According to r2SCAN, AgHg₂AlSe₄ (1 0 0) (I-42m) (thickness t = 6.0 Å) has a VBM depth below vacuum of 6.16 eV. According to MS-B86bl, Pd2CoCuIn8 (I4/mmm) has a N(E) within ~0.4 eV of E_F of 0.443 states/eV per atom. At the HSE12 level, the neutral point defect V_Ir in Ba₂IrCu (R3m) (supercell of 28 atoms) shows a N(E) within ~0.4 eV of E_F of 0.428 states/eV per atom. According to LDA, Ta₈Rh (1 0 0) (I4/mmm) (thickness t = 9.7 Å) has a workfunction of 3.62 eV. At the MACE-MPA-0 (machine-learned potential) level, the neutral point defect Al_Rh in Ca₂RhAl₃ (P6₃/mmc) (vs. pure elements, 36 atoms/cell) shows a defect formation enthalpy ΔH_f of 1.28 eV. At the DD-RSH-CAM level, the point defect In_Pb in MgPbF₆ (R-3) (1/4 substitution) shows a net spin magnetization integrated over the cell of 1 Bohr magnetons. At the r2SCAN level, BaSbO₂Cl (1 0 0) (Cmcm) (thickness t = 8.7 Å) shows a CBM depth below vacuum of 3.87 eV. At the PBEsol level, the (11-20) surface of HfAgZn (P-6m2) (11.3 Å film) shows a N(E) within ~0.2 eV of E_F of 0.855 states/eV per atom.